{"compound": "bismuth sulfobromide (BiSBr)", "space_group": "P3m1, trigonal", "method": "AFQMC", "cohesive energy [eV/atom]": 2.912}
{"compound": "Mg₂NbN₃", "space_group": "C2/c, monoclinic", "method": "DFT-PBEsol", "highest Γ-point phonon frequency of the simulation cell [cm⁻¹]": 779.8}
{"compound": "antimony nitride (SbN)", "space_group": "C2/m, monoclinic", "method": "rev-vdW-DF2", "remark": "doubtful", "c-axis length [Å]": 8.936}
{"compound": "cubic perovskite BaNbO₃", "space_group": "Pm3̄m, cubic", "method": "DFT (r2SCAN)", "theoretical band gap E_g [eV]": 0.0}
{"compound": "Cs₄KF₅", "space_group": "I4, tetragonal", "method": "DFT-PBEsol", "enthalpy of formation [eV/atom]": -2.7}
{"compound": "CsRbAgSb", "space_group": "Ama2, orthorhombic", "method": "DFT-PBEsol", "remark": "doubtful", "low-frequency dielectric constant": 12}
{"compound": "Zn₃Hg₃Se₂S₄", "space_group": "Cm, monoclinic", "method": "hybrid DFT (HSE06)", "theoretical min. direct gap [eV]": 1.333}
{"compound": "barium hexafluorogermanate (BaGeF₆)", "space_group": "Fm3̄m, cubic", "method": "hybrid DFT (HSE06)", "theoretical band gap E_g [eV]": 8.7}
{"compound": "Na₂PbCdCl₆", "space_group": "R3, rhombohedral", "system": "uniaxial strain ε = +1% along [11̄00]", "method": "DFT (r2SCAN)", "cell length a [Å]": 7.036, "c-axis length [Å]": 18.79, "volumetric mass density [g/cm^3]": 3.601, "mean nearest-neighbour distance [Å]": 2.691, "d_min(Na–first shell) [Å]": 2.734, "longest Na bond length in the first coordination shell [Å]": 2.882}
{"compound": "Mo₃IrRhAl₃", "space_group": "P3m1, trigonal", "method": "DFT (r2SCAN)", "cell volume per atom [A^3/atom]": 16}
{"compound": "Sc₂InN₃", "space_group": "Immm, orthorhombic", "system": "at p = 15 GPa", "method": "BEEF-vdW", "cell volume per atom [A^3/atom]": 11}
{"compound": "Ti2MoS5Se", "space_group": "P3m1", "method": "rVV10", "remark": "without LO-TO splitting", "ω_max(Γ) [cm⁻¹]": 379}
{"compound": "SrEuAu₂P₂", "space_group": "Imm2, orthorhombic", "system": "lattice parameters set to SrCaAu₂P₂ values", "method": "SOGGA", "net magnetic moment μ [μB/atom]": 1.2}
{"compound": "MnFeAl₂", "space_group": "P4/mmm, tetragonal", "system": "under biaxial strain of -1% in the (100) plane", "method": "PBEsol+DMFT", "maximum long-time d-shell magnetic moment in the paramagnetic phase [μB]": 2.217, "largest instantaneous d-shell magnetic moment [μB]": 2.715}
{"compound": "iron tetrachloride (FeCl₄)", "space_group": "Cmmm, orthorhombic", "method": "SCAN+rVV10", "net magnetic moment μ [μB/atom]": 0.0}
{"compound": "aluminum telluride (Al₂Te₃)", "space_group": "Imm2, orthorhombic", "method": "hybrid DFT (HSE06)", "theoretical min. direct gap [eV]": 1.806, "expt.": "Al2Te3 (hexagonal, P63mc): band gap = 2.3 eV"}